Crystal, Case, Theory, Remark, Activation barrier relative to the adsorbed reactant [eV], Reverse E_a relative to isolated adsorbed products [eV]
reaction Ru(chd)* → Ru* + chd* on Ru(0001) precovered with 1.9 C6H6 per nm², "1.59 nm² cell, chd: 1,3-cyclohexadiene", r²SCAN+rVV10//rev-vdW-DF2, the same calculation in rev-vdW-DF2 missed its lab check on clean surfaces' barriers; the saddle is mainly another motion than the bond's breaking, 2.38, 2.01